Computed values

Crystal & Symmetry & Method & Remark & Formation energy [eV/atom] \\
\hline
Ba3Sc2Cu2O5Se2 & I4/mmm & SevenNet-0 (machine-learned potential) & - & -2.4 \\
Cr1 Li3 Mo2 O6 & C2/m, monoclinic & vdW-DF-C09 & not the ground state; doubtful: it includes the strain energy of another functional's geometry & -2.2 \\
ScRuRh2B & P4/mmm & LDA+SOC & doubtful: it includes the strain energy of another functional's geometry & -0.6 \\
ordered Zn$_{0.25}$Cd$_{0.5}$Hg$_{0.25}$Se & Cm, monoclinic & PBEsol & - & -0.5 \\